Simulation summary

Within PBEsol, Cu₆Ir₃Pt (space group P-6m2, #187) (under 6 GPa pressure) is found to have a DOS near EF (about ±0.2 eV) of 0.917 states/eV per atom.
Within rSCAN, HfZrMo₂N₄ (space group Pmm2, #25) is found to have a DOS near EF (about ±0.2 eV) of 0.255 states/eV per atom.
ordered W₀.₅Mo₀.₅ (space group Ama2, #40) (under uniaxial strain of +2.4% in the [010] direction) was studied in WC, where its DOS near EF (about ±0.2 eV) equals 0.445 states/eV per atom.
Within r²SCAN+rVV10, CuSn3O4 (space group P4mm) is found to have a DOS near EF (about ±0.2 eV) of 0.197 states/eV per atom.